First-principles data

Compound, Space group, System, Method, Result
trigonal ordered W0.5Mo0.5S1.5Se0.5, P3m1, "Ta replacing Mo (TaMo), 1/4 substitution", r2SCAN+D3(BJ), a-axis lattice constant 3.229 Å; c-axis lattice parameter 12.37 Å; mean dopant-site bond length (CN = 6) 2.436 Å; volume change per atom 0.498 %
Ti2CN, R-3m, "O substituting for N, 25% O", DFT (PBE), a-axis lattice constant 3.033 Å; c-axis lattice parameter 14.96 Å; mean dopant-site bond length (CN = 6) 2.203 Å; volume change per atom 0.504 %
trigonal NbSe3TeW, P3m1, -, rVV10, a-axis lattice constant 3.478 Å; c-axis lattice parameter 13.40 Å
cubic NbSe4Tl3, I-43m, "Ta replacing Nb (TaNb), 1/4 substitution", DFT (PBE), a-axis lattice constant 8.048 Å; mean dopant-site bond length (CN = 4) 2.418 Å; volume change per atom 0.246 %
rhombohedral Bi2MnTe4, R-3m, "Br replacing Te (BrTe) (next to 3 Mn), 1/16 substitution", PBE+D3(BJ), a-axis lattice constant 4.271 Å; c-axis lattice parameter 40.35 Å; mean dopant-site bond length (CN = 3) 2.912 Å; volume change per atom -0.400 %
Hf3Nb3Al2C4, P-3m1, "N substituting for C (next to 6 Nb), 1 in 12", DFT (PBE), a-axis lattice constant 3.206 Å; c-axis lattice parameter 19.39 Å; mean dopant-site bond length (CN = 6) 2.233 Å; volume change per atom -0.365 %
Fe2AlB2, Cmmm, "N substituting for B, 10% N", DFT (PBEsol), a-axis lattice constant 2.853 Å; b lattice parameter 10.95 Å; c-axis lattice parameter 2.899 Å; mean dopant-site bond length (CN = 2) 1.454 Å; volume change per atom 1.808 %
monoclinic Be3HgS4, Cm, -, DFT (PBE), a-axis lattice constant 13.55 Å; b lattice parameter 3.580 Å; c-axis lattice parameter 6.360 Å; β (conventional cell) 116.5 degrees
trigonal Cd2MgO6Zn3, P31m, -, r2SCAN meta-GGA, a-axis lattice constant 5.816 Å; c-axis lattice parameter 5.395 Å; volumetric mass density 5.687 g/cc; mean nearest-neighbor separation 1.992 Å; minimum interatomic distance 1.924 Å
tetragonal C2Hf2NTi, I4mm, -, r2SCAN meta-GGA, a-axis lattice constant 3.184 Å; c-axis lattice parameter 13.57 Å
HgZnS2, P3m1, -, DFT (PBEsol), a-axis lattice constant 3.948 Å; c-axis lattice parameter 6.578 Å; volumetric mass density 6.173 g/cc; mean nearest-neighbor separation 2.378 Å; minimum interatomic distance 2.311 Å
Zn3SeTe2, C222, -, DFT (PBEsol), a-axis lattice constant 5.933 Å; b lattice parameter 17.77 Å; c-axis lattice parameter 5.925 Å; volumetric mass density 5.639 g/cc; mean nearest-neighbor separation 2.523 Å; average distance between Se and its 4 nearest neighbours 2.478 Å
MgZnO2, R3m, -, DFT (PBEsol), a-axis lattice constant 3.234 Å; c-axis lattice parameter 15.71 Å; volumetric mass density 4.260 g/cc; mean nearest-neighbor separation 1.969 Å; minimum interatomic distance 1.965 Å
trigonal SSeZr, P3m1, "Bi replacing Se (BiSe), 1/9 substitution", PBE+D3(BJ), a-axis lattice constant 3.669 Å; c-axis lattice parameter 5.976 Å; mean dopant-site bond length (CN = 3) 3.074 Å; volume change per atom 0.541 %
tetragonal CTa, I4/mmm, with -2% equibiaxial strain applied parallel to (001), DFT (PBE), a-axis lattice constant 3.103 Å; c-axis lattice parameter 4.504 Å
trigonal Al2AsInP2, P3m1, -, r2SCAN meta-GGA, a-axis lattice constant 4.007 Å; c-axis lattice parameter 9.887 Å